cubic K₂SiH₆ / LDA / GH 14.74 GPa / Hill-averaged Young's modulus 37.24 GPa / elastic tensor component C11 43.41 GPa / elastic tensor component C12 17.57 GPa / elastic tensor component C44 16.10 GPa
TaW₂CN₂ (#8) / SevenNet-0 (machine-learned potential) / GH 114.5 GPa / Hill-averaged Young's modulus 308.0 GPa / νH 0.345 / polycrystalline longitudinal sound velocity 5.625 km/s / shear sound speed (polycrystalline) 2.738 km/s / elastic-constant Debye temperature TD 416.1 K
LiScI₄ (#10) / PET-OMAD-S+D3(BJ) (machine-learned potential) / GH 12.06 GPa / Hill-averaged Young's modulus 30.27 GPa / νH 0.255
ordered Ta₀.₅Nb₀.₅Al₂ (#216) / PET-MAD-S 1.6 (machine-learned potential) / GH 105.2 GPa / Hill-averaged Young's modulus 256.3 GPa / elastic tensor component C11 293.5 GPa / elastic tensor component C12 80.72 GPa / elastic tensor component C44 104.4 GPa / νH 0.218
Ta₂Ru₃Al (#123) / SevenNet-l3i5 (machine-learned potential) / GH 30.74 GPa / Hill-averaged Young's modulus 88.62 GPa / elastic tensor component C11 267.8 GPa / elastic tensor component C12 228.2 GPa / elastic tensor component C13 237.4 GPa / elastic tensor component C33 382.9 GPa
K2CdSiS4 (C2) / PET-OMAD-S+D3(BJ) (machine-learned potential) / GH 11.64 GPa / Hill-averaged Young's modulus 30.99 GPa / νH 0.331 / polycrystalline longitudinal sound velocity 3.924 km/s / shear sound speed (polycrystalline) 1.972 km/s / elastic-constant Debye temperature TD 228.1 K
InSn₃ (#139) / MACE-MPA-0 (machine-learned potential) / GH 6.52 GPa / Hill-averaged Young's modulus 18.64 GPa / elastic tensor component C11 45.95 GPa / elastic tensor component C12 41.59 GPa / elastic tensor component C13 42.02 GPa / elastic tensor component C33 46.86 GPa
CaGeIn₄O₈ (#160) / GGA-PBEsol / GH 37.06 GPa / Hill-averaged Young's modulus 100.0 GPa / elastic tensor component C11 197.3 GPa / elastic tensor component C12 103.9 GPa / elastic tensor component C13 68.68 GPa
Mg₂NiAg (#225) / MACE-MPA-0 (machine-learned potential) / GH 21.61 GPa / Hill-averaged Young's modulus 58.70 GPa / elastic tensor component C11 78.44 GPa / elastic tensor component C12 63.99 GPa / elastic tensor component C44 43.18 GPa / νH 0.358
YLuVAsO₈ (#119) / GGA-PBEsol / GH 55.68 GPa / Hill-averaged Young's modulus 147.6 GPa / elastic tensor component C11 252.0 GPa / elastic tensor component C12 47.88 GPa / elastic tensor component C13 93.07 GPa / elastic tensor component C33 321.3 GPa
CsRbSr₂As₂ (#99) / PET-MAD-S 1.6 (machine-learned potential) / GH 6.06 GPa / Hill-averaged Young's modulus 16.43 GPa / elastic tensor component C11 39.16 GPa / elastic tensor component C12 3.51 GPa / elastic tensor component C13 13.88 GPa / elastic tensor component C33 28.58 GPa
ZrNiCu (#107) / MACE-MPA-0 (machine-learned potential) / GH 59.67 GPa / Hill-averaged Young's modulus 155.2 GPa / elastic tensor component C11 173.9 GPa / elastic tensor component C12 112.0 GPa / elastic tensor component C13 88.73 GPa / elastic tensor component C33 248.5 GPa
rock salt InP (#225) / PET-OMAD-S (machine-learned potential) / GH 37.85 GPa / Hill-averaged Young's modulus 98.11 GPa / elastic tensor component C11 171.4 GPa / elastic tensor component C12 34.64 GPa / elastic tensor component C44 24.91 GPa / maximum zone-centre vibrational frequency of the computational cell 265.4 cm-1; vs experiment: InP (F-43m): shear modulus = 33 GPa, Young's modulus = 89 GPa
CsKAuP (P21/m) / GGA-PBEsol / GH 8.82 GPa / Hill-averaged Young's modulus 23.30 GPa / maximum zone-centre vibrational frequency of the computational cell 310.8 cm-1 / νH 0.321 / polycrystalline longitudinal sound velocity 2.473 km/s / shear sound speed (polycrystalline) 1.271 km/s
HfIrAgSn (#119) / PET-OMAD-S (machine-learned potential) (remark: doubtful: it relaxed to a cell whose proportions differ from the given one's by over 8%) / GH 23.91 GPa / Hill-averaged Young's modulus 68.40 GPa / elastic tensor component C11 229.6 GPa / elastic tensor component C12 100.0 GPa / elastic tensor component C13 162.3 GPa / elastic tensor component C33 168.2 GPa
BaSr₂Si₆ (#148) / PET-OMAD-S (machine-learned potential) / GH 32.37 GPa / Hill-averaged Young's modulus 80.94 GPa / maximum zone-centre vibrational frequency of the computational cell 417.9 cm-1 / energy of mixing ΔE_mix (reference states: BaSi₂ and SrSi₂, both in space group P3̄m1) 3.512 meV atom⁻¹ / νH 0.250 / polycrystalline longitudinal sound velocity 5.054 km/s